According to r2SCAN, ordered Ba0.75Ca0.25Te in No. 65 has a volume of 41.2 Å³/atom. According to LDA (VWN), a freestanding sheet of CaGe2As2 in No. 166 (3 monolayers) has a computed band gap of 0.00 eV. At the PET-OMat-S (machine-learned potential) level, a neutral Vac_Sn center in Sn2In4Au3 in No. 164 (36-atom cell, μi = μi(pure element)) shows a formation energy of 0.57 eV. According to HSE06, the (100) surface plane of Cu4MnS5 in No. 82 (16.2 Å thick film) has a work function of 6.04 eV. According to r2SCAN+rVV10, the (100) surface plane of V3Sc2O8 in No. 12 (5.0 Å thick film) has an electron affinity of 1.31 eV. At the PBEsol level, a P_C center in tantalum monocarbide in No. 139 (-1.6% (001) epitaxial strain, dopant fraction 1/16) shows a density of states within about 0.4 eV of the Fermi level of 0.289 states/eV per atom. At the HISS level, a neutral Vac_C center in GaNi2Ca2C in No. 71 (calculated in a cell of 24 atoms) shows a density of states within about 0.4 eV of the Fermi level of 0.332 states/eV per atom. According to WC, LaNiCuAl2 in P4/nmm has a density of states within about 0.2 eV of the Fermi level of 0.875 states/eV per atom. According to optB88-vdW, the (0001) surface plane of Pd6La2P in No. 166 (17.0 Å thick film) has a work function of 4.37 eV. According to r2SCAN, the (10-10) surface of MgCu5 in R32 (5.2 Å film) has a work function of 4.08 eV. At the HSE12s level, C substituting for N (site 7 of 8) in Zn3Al2Si3N8 in Pm (6.25% C) shows a density of states within about 0.4 eV of the Fermi level of 0.067 states/eV per atom. At the WC level, the (100) surface of BaNiSi in P4/nmm (10.0 Å film) shows a work function of 2.75 eV. At the r2SCAN+SOC level, the (110) surface plane of GaCuGe in No. 216 (8.2 Å thick film) (remark: doubtful: it includes the strain energy of another functional's geometry) shows a surface energy of 0.79 J/m2. According to PBEsol, a (010) thin film of diiron carbide (roughly 10 Å in thickness, outermost Fe sites occupied by Mn) has a mean distance to the nearest neighbour of 1.891 Å, a height between the outermost atoms of 9.032 Å and a distance from a replaced site to the nearest atom of the rest of the film of 2.023 Å. At the HSE06 level, the (010) surface plane of HgCd4SeTe4 in No. 44 (11.4 Å thick film) shows an ionization energy of 5.71 eV. At the vdW-DF level, Te substituting for As in InAsS in P21/m (1 in 8) shows a computed gap between filled and empty levels of 0.000 eV. At the LDA level, the (100) surface plane of ScYSb in No. 129 (4.3 Å thick film) (remark: doubtful: it includes the strain energy of another functional's geometry) shows a surface energy of 1.37 J/m2. At the PBEsol+DMFT level, Rh2Cr in No. 189 shows a computed band gap of 0.00 eV. According to r2SCAN+rVV10, a Li_Cd center (next to 4 Se) in Cd4MgS3Se2 in No. 8 (site fraction 1/12) has a substitution energy of 0.07 eV. According to HSE06, a Mg_Pd center in kotulskite (palladium monotelluride) in No. 194 (site fraction 1/16) has a density of states within about 0.4 eV of the Fermi level of 0.414 states/eV per atom. According to LDA, a freestanding sheet of Bi4Sb2S2Te7 in No. 1 (2 monolayers) has a computed smallest direct gap of 0.485 eV. According to HSE06, a Te_I center in a sheet of PtLaI (site fraction 1/8) (remark: doubtful) has an ionization energy of 4.86 eV. According to r2SCAN, V3InO6 in R3 has a volume of 10.7 Å³/atom. According to optB88-vdW, the (10-11) surface plane of Ta10Ge7 in No. 162 (8.4 Å thick film) (remark: doubtful: it includes the strain energy of another functional's geometry) has a surface energy of 1.82 J/m2.